DFT results

alpha-nitrogen (N) (under uniaxial strain of -3.6% in the [110] direction) was studied in TASK, where its effective mass of electrons equals 2.21 m_e. Within r²SCAN, monoclinic In2Sc3GaN6 (Pm) is found to have an effective mass of electrons of 0.28 m_e. orthorhombic LuGa2Al4P7 (Imm2) (0.5 GPa) was studied in r²SCAN, where its effective mass of electrons equals 1.92 m_e. Zn2Pb2GeO8 (C2/m) was studied in GGA-PBEsol, where its effective mass of electrons equals 0.17 m_e. monoclinic RbTaP2O8 (C2/m) (under uniaxial strain of +0.5% in the [001] direction) was studied in HSE (remark: doubtful), where its effective mass of electrons equals 1.11 m_e. BiS2 (C2/m) (+1.6% uniaxial strain along [001]) was studied in rev-vdW-DF2, where its effective mass of electrons equals 0.39 m_e. orthorhombic perovskite SrSnO3 (Pnma) ([001]–[010] shear strain: +5.4%) was studied in r2SCAN+D3(BJ)-ATM, where its effective mass of electrons equals 0.36 m_e. tetragonal BaWO4 ([001]–[110] shear strain: +4.5%) was studied in GGA-PBEsol (remark: doubtful), where its effective mass of electrons equals 1.62 m_e. orthorhombic-I ZrO2 (under biaxial strain of +1.6% in the (001) plane) was studied in r²SCAN, where its effective mass of electrons equals 1.37 m_e. rhombohedral C4Cl3CoO4Pb (R3) (in the unit cell of C4Cl3CoO4Ge) was studied in HISS, where its effective mass of electrons equals 2.36 m_e. SiO2 (Cc) (+1.5% biaxial strain in the (001) plane, other dimensions held) was studied in r²SCAN, where its effective mass of electrons equals 0.56 m_e. In experiments on SiO2 (amorphous), the electron mass is 0.5 m_e (film, tunnelling effective mass, thermally grown thin oxide, Fowler-Nordheim tunnelling). Within r²SCAN, trigonal Ge2Bi2Te5 (under biaxial strain of -2.4% in the (0001) plane) is found to have an effective mass of electrons of 0.16 m_e. monoclinic In2C3N6 (C2/m) was studied in AM05, where its effective mass of electrons equals 0.57 m_e. Within PBEsol+D3, triclinic C23H11F5Se2S2 (P-1) is found to have an effective mass of electrons of 3.49 m_e. Within mBJ, CsHgTlCl6 (P312) is found to have an effective mass of electrons of 2.42 m_e. KScSe2 (P3m1) was studied in HSE (remark: doubtful), where its effective mass of electrons equals 0.86 m_e. rhombohedral Mg2Cd2S3Te (R3m) was studied in GGA-PBEsol, where its effective mass of electrons equals 0.16 m_e. tetragonal TiSiO4 (I-4m2) was studied in MS0 (remark: doubtful), where its effective mass of electrons equals 1.17 m_e. K3NbSe2Te2 (Fmm2) was studied in TM, where its effective mass of electrons equals 0.96 m_e. tetragonal Cs2TlCl5 (I4mm) (under uniaxial strain of +0.75% in the [110] direction) was studied in DFT-LDA, where its effective mass of electrons equals 0.46 m_e. triclinic C14H18Br2At2N2 (P-1) (1.5 GPa) was studied in GGA-PBEsol (remark: doubtful), where its effective mass of electrons equals 4.31 m_e. Within mBEEF, orthorhombic ordered Sn0.5Ge0.5O2 (Cmmm) (under biaxial strain of +2.4% in the (100) plane) is found to have an effective mass of electrons of 0.19 m_e. tetragonal SrC4O4 (I41/amd) was studied in GGA-PBEsol, where its effective mass of electrons equals 2.81 m_e. Within GGA-PBEsol, Mg2Cd3Se3Te2 (R3m) (-3% biaxial strain in the (10-10) plane) (remark: doubtful: the gap is so narrow that the bands may be inverted) is found to have an effective mass of electrons of 0.08 m_e.